Calculated properties

r2SCAN run on a-InGaZnO₄, In atom (bonded to 6 O; 3.18 Å from the defect) at interstitial H (charge -1; as a hydroxyl; nearest metals Ga at 2.6 Å, Zn at 2.6 Å, Zn at 2.8 Å, In at 2.9 Å and In at 3.1 Å) (remark: not checked against measurements; a learned potential made the glass; metals trap two of the electrons, and in HSE06 such forms are almost never as stable as charge +1; without the cell's charged background, about 0.2 eV higher per unit of positive charge; with the core hole its sign may differ) finished: initial-state chemical shift of the In 1s binding energy from its mean in the defect-free film = -0.08 eV, In 1s BE shift (initial state only, same atom, defective minus pristine) = 0.00 eV